Task: estimate the HSE06 ΔSCF on r2SCAN geometries result for a Zn atom (neighbours O at 1.86, 1.93, 2.15 and 2.16 Å; nearest metal Zn at 2.81 Å; 3.08 Å from the defect) at interstitial H (charge +1; as a hydroxyl; nearest metals Zn at 2.4 Å, Ga at 2.4 Å, Zn at 2.5 Å, Zn at 2.7 Å and Ga at 2.9 Å) in amorphous Ga-Zn oxide (Ga:Zn = 1:2) (remark: not checked against measurements; a learned potential made the glass; without the cell's charged background, about 0.2 eV higher per unit of positive charge).
Answer: zinc 2p core-level binding energy minus its mean value in the film without defects 0.30 eV

Q: What does r2SCAN ΔSCF give for a Zn atom (with a share of the trapped electrons; neighbours O at 2.00, 2.08 and 2.18 Å; nearest metal Zn at 2.53 Å; 1.83 Å from the defect) at an O vacancy holding one H (charge -1; as H on metal; the missing O was bonded to 4 Zn; nearest metals Zn at 1.7 Å, Zn at 1.8 Å, Zn at 1.9 Å, Zn at 2.1 Å and Zn at 3.2 Å) in amorphous In-Zn oxide (In:Zn = 1:5) (remark: not checked against measurements; a learned potential made the glass; it may ionize in a larger cell; metals trap two of the electrons, and in HSE06 such forms are almost never as stable as charge +1; without the cell's charged background, about 0.2 eV higher per unit of positive charge)?
A: The zinc 2p core-level binding energy minus its mean value in the film without defects is -0.32 eV.